{"compound": "Ag1 Mg1 Sn2", "space_group": "P4/mmm, no. 123", "method": "PET-OMAD-S (machine-learned potential)", "elastic constant C44 [GPa]": 7.89, "Poisson's ratio (Hill average)": 0.431, "longitudinal speed of sound in a polycrystal [km/s]": 3.081, "transverse speed of sound in a polycrystal [km/s]": 1.069, "elastic Debye temperature [K]": 129.5}
{"compound": "AgGa3As2Te2", "space_group": "P-4m2", "method": "LDA", "elastic constant C44 [GPa]": 28.52, "Poisson's ratio (Hill average)": 0.324, "longitudinal speed of sound in a polycrystal [km/s]": 4.021, "transverse speed of sound in a polycrystal [km/s]": 2.050, "elastic Debye temperature [K]": 231.7}
{"compound": "Rh1 Sn1", "space_group": "P63/mmc, no. 194", "method": "PET-OMAD-S (machine-learned potential)", "elastic constant C44 [GPa]": 95.54, "Poisson's ratio (Hill average)": 0.391}
{"compound": "ordered Hg0.2Cd0.8S0.4Te0.6", "space_group": "R3m, no. 160", "method": "MACE-MPA-0 (machine-learned potential)", "elastic constant C44 [GPa]": 11.87, "Poisson's ratio (Hill average)": 0.339, "longitudinal speed of sound in a polycrystal [km/s]": 3.188, "transverse speed of sound in a polycrystal [km/s]": 1.574, "elastic Debye temperature [K]": 164.9}
{"compound": "Al3 Ru1 Zr2", "space_group": "R-3m, no. 166", "method": "PET-OMAD-S (machine-learned potential)", "elastic constant C44 [GPa]": 73.01, "Poisson's ratio (Hill average)": 0.288, "longitudinal speed of sound in a polycrystal [km/s]": 5.964, "transverse speed of sound in a polycrystal [km/s]": 3.256, "elastic Debye temperature [K]": 422.7}
{"compound": "Mo1 Rh1 Ta1 V1", "space_group": "F-43m, no. 216", "method": "PBEsol", "elastic constant C44 [GPa]": 91.43, "Drude plasma energy (mean over directions) [eV]": 4.364, "resistivity times mean free path, ρλ (mean over directions) [10⁻¹⁶ Ω m²]": 8.664, "Poisson's ratio (Hill average)": 0.328, "longitudinal speed of sound in a polycrystal [km/s]": 5.594, "transverse speed of sound in a polycrystal [km/s]": 2.830}
{"compound": "Ta1 Ti1 W2", "space_group": "Fm-3m, no. 225", "method": "PBEsol", "elastic constant C44 [GPa]": 72.17, "Poisson's ratio (Hill average)": 0.361, "longitudinal speed of sound in a polycrystal [km/s]": 4.616, "transverse speed of sound in a polycrystal [km/s]": 2.151, "elastic Debye temperature [K]": 285.8}
{"compound": "C1 Ge8 Si3", "space_group": "P3m1, no. 156", "method": "PET-OMAD-S (machine-learned potential)", "elastic constant C44 [GPa]": 40.10, "Poisson's ratio (Hill average)": 0.262, "Vickers hardness (empirical estimate) [GPa]": 6.680, "longitudinal speed of sound in a polycrystal [km/s]": 5.405, "transverse speed of sound in a polycrystal [km/s]": 3.071, "elastic Debye temperature [K]": 374.6}